Computed values

| compound | space group | case | functional | result | experimental value |
|---|---|---|---|---|---|
| Ba2WAlO6 | Fm-3m | - | DFT-LDA | V/N 12.0 Å³ per atom | - |
| D03 Fe3Si | - | -1.2% [001] uniaxial strain | DFT-LDA | magnetic moment 1.02 μB per atom | unstrained Fe3Si (D0_3, Fm-3m): saturation moment per atom = 1.27 μB (6.5 K, bulk, prepared at 800 C) |
| Ca2MnS3 | C2/m, monoclinic | pressure: 2 GPa | HSE06 hybrid DFT | largest atomic spin magnetic moment 4.419 Bohr magnetons | - |
| Cd6S2Se3Te | Cm, monoclinic | - | HSE06 hybrid DFT | d_min(Se–first shell) 2.626 angstrom; maximum first-shell Se–neighbour separation r_max 2.691 angstrom | - |